DFT results

crystal & system & functional & remark & result \\
\hline
the transition state of the gas-phase silylation InF3 + Si2Cl6 → In(SiCl3)F2 + SiCl3F & singlet path & ωB97X-D3(BJ) & - & imag. freq. (abs. value) 139 cm^-1; In–Cl distance for the extra bond between the two reactants 2.36 Å; Mayer bond order of the additional In–Cl bond between the two reactants 0.76; Hirshfeld charge of the first reactant fragment -0.03 e \\
SiO2 on relaxed Si0.25Ge0.75(001) & O atom (bonded to 2 Si at 1.64 to 1.65 Å with an angle of 157°; 3.5 Å from the defect's centre; 1.8 Å into the amorphous SiO2 from the interface) at a Ge dangling bond (backed by two Ge and one Si) (charge 0; spin moment 1 μB; 0.5 Å into the Si0.25Ge0.75 from the interface) in a stack & HSE06 hybrid DFT & one small model of the interface; the alloy is an ordered stand-in & q_O (IAO, ground state) -0.91 e \\
dangling-bond C adatom (over second-layer C, Si3 backbonds) near SiO$_{2}$/4H-SiC on the polar faces & 0.5 Å into the amorphous SiO2 from interface 1, the Si face, (0001), of 4H-SiC against SiO2, total charge 0, reaction: C• + HF → C-F + H & r2SCAN meta-GGA & one path at one site in one model; an end point may not be fully relaxed; not checked against measurements & ΔE(∞), reactants and products each at infinite separation 1.24 eV \\
O/Nb(110) with 19.6 O atoms nm⁻² adsorbed on the originally clean surface & 0.92 nm² supercell & r2SCAN+rVV10 & a rebuilt layer, which a real surface needn't reach; from a provisional projection & ICOHP_avg(O–Nb) for introduced O bound to 5 Nb (the highest of them more than 0.6 Å above that O) -3.05 eV; mean O–Nb bond index ICOBI for added O located more than 0.6 Å below the topmost of its 5 bonded Nb 0.36 \\
monoclinic ZrO$_{2}$ & Sr atom occupying a Zr lattice site, overall spin moment 0 μB when the defect charge is 0, 1 μB when it is -1, metastable arrangement when it is -1 & HISS & one charge is never the lowest (negative U); this method missed its lab check & ε(0/-1) − E$_{v}$ 2.24 eV; E$_{c}$ − ε(0/-1) 3.89 eV \\
Se-substituted polar orthorhombic HfO$_{2}$ (Pca2_1) with Se on 1.56% of the anion sites & Hf$_{32}$O$_{63}$Se supercell, zero stress & DFT-LDA & not checked against measurements & calculated energy gap (counting any defect levels) 3.10 eV \\
InP & Au interstitial, q = +1, without phonon-carrier scattering & r2SCAN + T-matrix and Boltzmann transport & this method missed its lab check on dopants that give free carriers; the defect's scattering is probably a little low & κ$_{lat}$(300 K) at a defect concentration of 1×10¹⁷ cm⁻³ 63.3 W/m·K; phononic thermal conductivity at 300 K with 1 × 10¹⁸ defects per cubic centimeter 57.2 W/m·K; lattice thermal conductivity at 300 K for a defect concentration of 1 × 10¹⁹ cm⁻³ 36.9 W/m·K; lattice thermal conductivity (LTC) with 1 × 10^20 defects/cm^3 at T = 300 K 15.5 W/m·K \\
Li-Ta co-doped wurtzite AlN with 4.17% Li and 4.17% Ta on the cation sites & cell relaxed to zero stress, single Al$_{44}$Li$_{2}$Ta$_{2}$N$_{48}$ SQS, lowest-energy polarization inversion path found with no imposed uniformity, 48 f.u. & r2SCAN meta-GGA & not checked against measurements & polarisation switching barrier 73.8 meV per formula unit \\
the reaction IrH(CO)4* → IrH(CO)3* + CO* on Ir(111) precovered with 5.8 NH per nm² & 1.03 nm² cell & rev-vdW-DF2 & the layer rearranges into a higher form than its reference, and a lower one may exist; an earlier saddle may be higher & length of the breaking Ir-C bond in the transition state 3.03 Å; ν$_{imag}$ of the transition state (magnitude, slab frozen) 141 cm^-1; net Bader charge of the adsorbate at the transition state -0.48 e; ΔZPE‡ (forward) -0.02 eV \\
antipolar orthorhombic (Pbca) HfO2 with S on 1.56% of the anion sites & stress-free, Hf32O63S cell & HSE06 on r2SCAN+rVV10 geometries & not checked against measurements & calculated energy gap (counting any defect levels) 4.89 eV \\
bare MgO(100) & etch step PF3(g) → F (on 2 Mg) + PF2 (on 2 Mg and 1 O), with the surface's Mg-O parted (PF3 breaking its P-F bond), 1.41 nm² cell & RPBE//r2SCAN+rVV10 & not checked against measurements; the product is barely a minimum & energy of the product state with respect to the non-interacting reactants 0.39 eV \\
gas-phase oxidative addition Rh(EtCp) + HI → RhH(EtCp)I & - & PW6B95-D3(BJ)//ωB97X-D3(BJ) & the same calculation in ωB97M-V missed its lab check on transition metals' reaction enthalpies & enthalpy of reaction at 298 K -235.4 kJ mol⁻¹ \\
orthorhombic PbZrO$_{3}$ & W atom occupying a Pb lattice site, 4h site, CN = 8 (O), d$_{avg}$ = 2.73 Å & r2SCAN meta-GGA & the spin is unsure; this charge state isn't settled & local magnetic moment on the W atom in charge state +2, within its PAW sphere 1.62 μB; local magnetic moment on the W atom in charge state -1, within its PAW sphere 2.13 μB; local magnetic moment on the W atom in charge state -2, within its PAW sphere 1.51 μB \\
amorphous InGaZnO4 (cooled at 3 K/ps) & mean spectrum of 64 random O atoms, defect-free, 1 eV broadening, energy scale calibrated to ZnO's measured peak & r2SCAN with a full core hole & such values missed their lab check; a learned potential made the glass & O K-edge absorption threshold (taken at a cross-section of 0.25 Mb) 532.08 eV; absorption-weighted mean photon energy ⟨E⟩ at the O K edge from 528 to 548 eV 538.54 eV; O K-edge NEXAFS peak energy (sole peak) 534.5 eV \\
gas-phase proton-transfer reaction SiH(CH$_{3}$)$_{3}$ + CH$_{3}$SH → SiH(CH$_{3}$)$_{2}$(SCH$_{3}$) + CH$_{4}$ & - & PW6B95-D3(BJ)//ωB97X-D3(BJ) & - & enthalpy of reaction at 298 K -66.2 kJ mol⁻¹ \\
interfacial Cr in Mo(110)/bcc Ta(110) matched in a coincidence cell & Γ = 1/0.63 atoms/nm², 9:8 interface supercell, twisted by 19.5°, Ta lattice strained 1.1% and 1.1% & r2SCAN meta-GGA & not checked against measurements; an idealized interface, with no sites tried inside the Ta; an atom of the conductor has entered the other material & E$_{seg}$ at the most favorable segregation site, relative to a substitutional site in bulk Mo (negative if bound) -0.26 eV \\